Relaxed structures from a DFT study of Cd on C's site in C (Fd-3m)

They can include metastable forms, forms that only their symmetry keeps from distorting, and reference structures, such as a clean host or a free molecule. Many lattices were held, and may come from another functional. Learned potentials proposed many of the starting structures, and made any amorphous part.

A supercell with the defect (215 C and 1 Cd atoms, charge -2), relaxed in r2SCAN:
216
Lattice="0 0 10.6793 0 -10.6793 0 10.6793 0 0" pbc="T T T"
C 0.446 -10.236 0.446
C 4.004 -10.24 0.441
C 7.569 -10.239 0.438
C 2.22 -8.455 0.441
C 5.787 -8.457 0.44
C 9.355 -8.454 0.434
C 0.434 -6.675 0.434
C 4.002 -6.672 0.44
C 7.57 -6.674 0.441
C 2.221 -4.891 0.437
C 5.785 -4.889 0.441
C 9.344 -4.894 0.446
C 0.444 -3.114 0.444
C 4.006 -3.104 0.434
C 7.566 -3.116 0.446
C 2.224 -1.334 0.446
C 5.784 -1.346 0.434
C 9.345 -1.336 0.444
C 6.683 -9.353 1.317
C 3.116 -9.343 1.334
C 10.237 -9.347 1.332
C 1.31 -7.561 1.311
C 4.894 -7.564 1.331
C 8.479 -7.569 1.311
C 3.106 -5.776 1.317
C 6.673 -5.786 1.334
C 10.232 -5.782 1.331
C 1.333 -4.003 1.333
C 4.891 -3.98 1.311
C 8.454 -4.005 1.336
C 3.112 -2.222 1.331
C 6.677 -2.227 1.332
C 10.234 -2.225 1.334
C 4.899 -0.469 1.311
C 1.336 -0.444 1.336
C 8.456 -0.447 1.333
C 5.78 -10.278 2.181
C 2.227 -10.233 2.227
C 9.351 -10.239 2.22
C 0.441 -8.455 2.219
C 4.007 -8.452 2.217
C 7.608 -8.45 2.181
C 2.181 -6.679 2.18
C 5.782 -6.677 2.217
C 9.348 -6.674 2.219
C 0.438 -4.891 2.22
C 4.01 -4.851 2.18
C 7.563 -4.897 2.227
C 2.221 -3.108 2.22
C 5.785 -3.111 2.219
C 9.344 -3.116 2.224
C 0.446 -1.334 2.224
C 4.004 -1.339 2.219
C 7.569 -1.342 2.22
C 4.93 -9.391 3.068
C 8.472 -9.353 3.107
C 1.334 -9.343 3.116
C 6.721 -7.6 3.068
C 10.234 -7.565 3.113
C 3.067 -7.528 3.067
C 1.317 -5.776 3.106
C 8.455 -5.786 3.116
C 4.858 -5.737 3.067
C 3.106 -3.987 3.106
C 6.673 -4.004 3.116
C 10.232 -4.001 3.112
C 1.331 -2.222 3.112
C 4.895 -2.225 3.113
C 8.458 -2.227 3.112
C 6.683 -0.463 3.107
C 3.116 -0.446 3.116
C 10.237 -0.448 3.112
C 6.001 -8.671 3.789
C 3.79 -6.459 3.789
C 7.609 -10.278 4.009
C 0.441 -10.24 4.004
C 4.007 -10.242 4.007
C 2.218 -8.452 4.007
C 9.349 -8.457 4.002
C 0.441 -6.672 4.002
C 7.572 -6.677 4.007
C 2.181 -4.851 4.009
C 5.783 -4.887 4.007
C 9.348 -4.889 4.004
C 0.434 -3.104 4.005
C 4.002 -3.11 4.002
C 7.57 -3.111 4.004
C 2.22 -1.339 4.004
C 5.787 -1.339 4.002
C 9.355 -1.346 4.006
C 3.067 -9.392 4.931
C 6.721 -9.391 4.859
C 10.234 -9.346 4.895
C 1.331 -7.565 4.895
Cd 4.896 -7.566 4.893
C 8.458 -7.564 4.895
C 10.234 -5.783 4.895
C 3.068 -5.738 4.859
C 6.722 -5.737 4.931
C 1.311 -3.981 4.89
C 4.895 -4.001 4.895
C 8.479 -3.98 4.898
C 3.113 -2.225 4.895
C 6.677 -2.225 4.895
C 10.234 -2.225 4.894
C 1.31 -0.469 4.898
C 8.479 -0.469 4.891
C 4.895 -0.449 4.895
C 2.181 -10.279 5.78
C 5.782 -10.242 5.782
C 9.348 -10.24 5.785
C 0.441 -8.457 5.787
C 7.572 -8.452 5.782
C 2.218 -6.678 5.782
C 9.349 -6.672 5.787
C 0.442 -4.89 5.785
C 4.008 -4.888 5.782
C 7.609 -4.851 5.78
C 2.22 -3.112 5.785
C 5.787 -3.11 5.787
C 9.356 -3.104 5.784
C 0.434 -1.346 5.784
C 4.002 -1.34 5.787
C 7.57 -1.339 5.785
C 3.79 -8.67 6
C 6 -6.459 6
C 1.317 -9.353 6.683
C 4.859 -9.392 6.722
C 8.455 -9.343 6.673
C 3.068 -7.6 6.721
C 10.235 -7.565 6.677
C 6.722 -7.529 6.722
C 1.334 -5.786 6.673
C 8.472 -5.776 6.683
C 4.93 -5.738 6.721
C 3.117 -4.004 6.673
C 6.683 -3.987 6.683
C 10.237 -4.001 6.677
C 1.332 -2.228 6.677
C 4.895 -2.225 6.677
C 8.458 -2.222 6.677
C 3.106 -0.463 6.683
C 6.673 -0.446 6.673
C 10.232 -0.448 6.677
C 4.01 -10.279 7.609
C 0.438 -10.239 7.569
C 7.563 -10.233 7.563
C 2.181 -8.45 7.608
C 5.783 -8.452 7.572
C 9.348 -8.455 7.57
C 0.442 -6.675 7.57
C 4.008 -6.678 7.571
C 7.609 -6.68 7.609
C 2.227 -4.897 7.562
C 5.78 -4.851 7.608
C 9.352 -4.891 7.569
C 0.446 -3.116 7.565
C 4.005 -3.111 7.57
C 7.569 -3.108 7.569
C 2.221 -1.342 7.569
C 5.785 -1.339 7.57
C 9.344 -1.334 7.565
C 3.106 -9.353 8.472
C 6.673 -9.343 8.455
C 10.232 -9.347 8.458
C 1.311 -7.569 8.479
C 4.895 -7.565 8.458
C 8.479 -7.561 8.479
C 3.117 -5.786 8.455
C 6.683 -5.776 8.472
C 10.237 -5.782 8.458
C 1.336 -4.006 8.453
C 4.899 -3.981 8.479
C 8.457 -4.002 8.457
C 3.112 -2.228 8.458
C 6.677 -2.222 8.458
C 10.234 -2.225 8.455
C 4.891 -0.469 8.479
C 1.333 -0.447 8.457
C 8.454 -0.444 8.454
C 5.785 -10.24 9.348
C 9.344 -10.236 9.343
C 4.002 -8.457 9.349
C 7.57 -8.455 9.348
C 2.22 -6.674 9.348
C 5.787 -6.672 9.349
C 0.446 -4.894 9.343
C 4.005 -4.89 9.348
C 2.224 -3.116 9.343
C 9.345 -3.114 9.345
C 0.444 -1.336 9.345
C 7.566 -1.334 9.343
C 2.221 -10.239 9.351
C 0.434 -8.454 9.355
C 9.356 -6.675 9.355
C 7.569 -4.89 9.351
C 5.784 -3.104 9.355
C 4.006 -1.346 9.355
C 1.331 -9.347 10.237
C 4.895 -9.346 10.235
C 8.458 -9.347 10.232
C 3.113 -7.565 10.234
C 6.677 -7.565 10.235
C 10.234 -7.565 10.234
C 1.331 -5.782 10.232
C 4.895 -5.783 10.234
C 8.458 -5.782 10.237
C 3.112 -4.001 10.232
C 6.677 -4.001 10.237
C 10.234 -4.004 10.234
C 1.334 -2.225 10.234
C 4.895 -2.225 10.234
C 8.455 -2.225 10.234
C 3.112 -0.448 10.237
C 6.677 -0.448 10.232
C 10.234 -0.446 10.234
